Calculated properties

Formula  Space group  Method  Result
BaMnO(BO3)  Pnma, No. 62  r2SCAN+U  electron DOS mass mde 3.1 m0; NC (300 K) 1.4e+20 cm^-3; energy of the next same-spin conduction band above the lowest conduction band 0.03 eV; ΔE from CBM to opposite-spin CBM 1.29 eV; effective mass of holes 1.7 m0; hole density-of-states effective mass 1.2 m0
Hf4FeNi  I422, No. 97  r2SCAN  density of states at the Fermi energy including spin-orbit interaction 0.96 per eV per atom; cohesive energy with SOC 5.71 eV/atom
SrBi2F8  C2/m, No. 12  r2SCAN  mean atomic volume 14.3 A^3/atom
LiRaYS3  Cmcm, No. 63  r2SCAN  me* 0.50 m0
Ba3CaRhO6  R-3c, No. 167  r2SCAN  magnitude of the Ca quadrupole coupling constant 5.95 MHz; highest zero-field quadrupole resonance frequency of the Ca nuclei 1.28 MHz; EFG Vzz (Rh) -17.3 ×10²¹ V/m²; Rh-site field-gradient asymmetry parameter 0.09; EFG Vzz (O) 9.58 ×10²¹ V/m²; O-site field-gradient asymmetry parameter 0.07
CaIn2P2  R-3m, No. 166  r2SCAN+rVV10  hole effective mass in the ab plane 0.84 m0; c-axis hole effective mass 0.090 m0
LaMgAgAu  F-43m  r2SCAN  reflectance at a wavelength of 450 nm 44 %; reflectance at a wavelength of 550 nm 51 %; reflectance at a wavelength of 633 nm 67 %; reflectance at a wavelength of 650 nm 68 %
Ba4Al3Ge  Pmm2, No. 25  r2SCAN  EFG Vzz (Ge) -5.44 ×10²¹ V/m²; Ge-site field-gradient asymmetry parameter 0.92; magnitude of the Ge quadrupole coupling constant 25.8 MHz; highest zero-field quadrupole resonance frequency of the Ge nuclei 3.99 MHz
GaPSe2S2  P1, No. 1  r2SCAN+rVV10  stiffness matrix element C44 32.2 GPa; stiffness matrix element C55 31.7 GPa; stiffness matrix element C66 16.0 GPa; stiffness matrix element C14 2.5 GPa; stiffness matrix element C15 -2.6 GPa; stiffness matrix element C16 -1.6 GPa
LiHg3  P63/mmc  r2SCAN  imaginary dielectric function ε2 (interband only) at 3 eV 8.1; imaginary dielectric function ε2 (interband only) at 5 eV 2.2
Sr2AuP2  C2/m, No. 12  r2SCAN+rVV10  reflectance at a wavelength of 450 nm 37 %; reflectance at a wavelength of 550 nm 37 %; reflectance at a wavelength of 633 nm 35 %; reflectance at a wavelength of 650 nm 35 %
ScHf4In5  P4/mmm, No. 123  r2SCAN  Sc 3d PDOS per atom integrated over occupied states 1.9; occupied Sc 3d band centre relative to EF -1.40 eV; Hf 5d PDOS per atom integrated over occupied states 3.1; occupied Hf 5d band centre relative to EF -1.79 eV; In 5s PDOS per atom integrated over occupied states 1.0; occupied In 5s band centre relative to EF -6.28 eV